Al at the Σ19 (331)[1-10] symmetric tilt grain boundary in fcc Cu (one solute atom per 1.11 nm²) was studied in r2SCAN meta-GGA (remark: not checked against measurements), where its free-surface segregation energy from a substitutional site in bulk Cu (negative if bound) (solute at its most stable site on either fracture surface) equals -0.16 eV.